## MgLaNi2P2 (P-3m1), Al substituting for Mg, 1 in 4
HSE06 hybrid DFT results
substitution energy E_sub: -0.2 eV

## Ag3NbNi6Ti5 (Cmmm, #65), pair in the middle configuration
HSE06 hybrid DFT results
remark: doubtful: it includes the strain energy of another functional's geometry
defect pairing energy (negative when pairing is favourable): -0.074 eV